## Nb$_2$Co$_3$Cu intermetallic (R$\bar{3}$m), neutral Cu on the Co site, supercell size: 24 atoms, reference: pure elements
r2SCAN results
remark: doubtful: the cells may be in different spin or electronic states, so their differences needn't come from the stated change
defect formation enthalpy ΔH$_f$: 0.13 eV

## Rb2MnBr4 (I4/mmm), Cs substituting for Rb, 1 in 8
PBEsol+DMFT results
largest long-lived d-shell local moment in the paramagnetic state: 4.855 Bohr magnetons
largest instantaneous d-shell magnetic moment: 4.870 Bohr magnetons

## GeO$_{16}$Si$_3$Sr$_8$ (P1)
HSE06 results
density: 4.609 g/cc
average nearest-neighbor distance ⟨d$_{NN}$⟩: 1.890 Å
unit-cell parameter a: 5.741 Å
lattice constant b: 7.135 Å
cell parameter along the c axis: 9.818 Å
avg. distance from Si to its 4 NNs: 1.637 Å

## BiGaGeS (P3m1)
rev-vdW-DF2 results
density of states within about 0.4 eV of the Fermi energy: 0.101 states/eV per atom

## chromium nitride (Cr$_8$N) (P4$_2$/mnm), (100) surface, film thickness 4.1 Å
PBEsol results
density of states within about 0.2 eV of the Fermi energy: 1.100 states/eV per atom

## Hf$_3$S$_6$Se$_4$Zr$_2$ (P3m1), Sc incorporated on the Zr sublattice (next to 6 S), 1 out of 6
DD-RSH-CAM results
remark: doubtful
calculated maximum gap around the Fermi energy: 0.852 eV
total magnetic moment per cell: 0.500 Bohr magnetons
largest local magnetic moment (spin contribution): 0.068 Bohr magnetons

## scandium orthoaluminate perovskite (Pnma)
rMS-RPBEl results
remark: doubtful: it includes the strain energy of another functional's geometry
enthalpy of formation: -3.13 eV atom⁻¹

## AlBaFO$_4$Sr$_2$ (I4/mcm), Y incorporated on the Sr sublattice, 1 out of 8
BLYP results
remark: doubtful: it includes the strain energy of another functional's geometry
substitution energy E$_{sub}$: 1.87 eV

## ScHfAg intermetallic, (001) slab, film thickness ca. 12 Å, Miller indices {001} in the underlying tetragonal lattice, Y substitution at the outermost Sc positions
SOGGA results
calculated E$_{gap}$: 0.00 eV

## indium bismuth telluride (InBiTe$_2$) (R$\bar{3}$m), (11$\bar{2}$0) surface, film thickness 4.5 Å
r2SCAN results
IP: 4.57 eV

## lanthanum orthoniobate (LaNbO$_4$) (P2$_1$), neutral vacant La site, supercell size: 24 atoms, reference: pure elements
r2SCAN results
defect formation enthalpy ΔH$_f$: 14.44 eV

## fluorite-type PtSn$_2$ (Fm$\bar{3}$m), W incorporated on the Pt sublattice, 1 out of 8
PBEsol results
remark: doubtful
substitution energy E$_{sub}$: 3.16 eV

## TiCs2Br5I (I4mm, tetragonal), (100) surface plane, 15.3 Å slab
r2SCAN results
calculated E$_{gap}$: 1.49 eV

## D019 titanium trialuminide, neutral vacant Al site, 48-atom host supercell, Al-rich regime
PET-MAD-S 1.6 (machine-learned potential) results
defect formation enthalpy ΔH$_f$: 1.35 eV

## Zr$_6$MoAg intermetallic (C2/m)
HSE06 results
remark: doubtful: it includes the strain energy of another functional's geometry
enthalpy of formation: 0.04 eV atom⁻¹

## calcium copper silicide (CaCu$_6$Si$_2$) (P4/mmm), neutral Cu on the Si site, supercell size: 36 atoms, reference: pure elements
PBEsol results
remark: doubtful
defect formation enthalpy ΔH$_f$: 1.17 eV